1. MoRhTa<sub>6</sub> (No. 65): HSE (remark: without LO-TO splitting) maximum zone-center phonon frequency (no LO-TO splitting) 225 cm^-1
2. Ca2ZnPAs (Cmc21): r²SCAN+D3(BJ) average electron effective mass 0.34 m_e
3. LaZnGa (P4/nmm): r²SCAN volume 23.7 A^3/atom
4. IrNbTi<sub>2</sub> (No. 40): GAM volume 16.2 A^3/atom
5. BeGe<sub>2</sub>N<sub>4</sub>Zn (No. 82): HSE formation energy -0.42 eV per atom
6. Bi<sub>2</sub>CaO<sub>6</sub>Sn (No. 146), -0.5% axial strain in the [11-20] direction: HSE12 volume 15.0 A^3/atom
7. YTiCu2 (P4/mmm): PET-OMat-S (machine-learned potential) bulk elastic modulus 88 GPa
8. MgSnTe<sub>2</sub> (No. 156): GGA-PBEsol formation energy -0.49 eV per atom
9. CdMgP<sub>4</sub>Pb<sub>2</sub> (No. 82): r²SCAN average electron effective mass 0.04 m_e
10. Ca2SSe (R-3m), -1.5% uniaxial strain along [0001]: GGA-PBEsol E<sub>strain</sub> 1.301 meV atom⁻¹, uniaxial stress (+ tensile, − compressive) -1.141 GPa
11. mercury monoxide (No. 160): sX-LDA theoretical band-gap energy 0.00 eV [experiment: HgO (montroydite, Pnma): band gap = 1.9 eV]
12. AgMgSr<sub>2</sub> (No. 123): r²SCAN volume 33.1 A^3/atom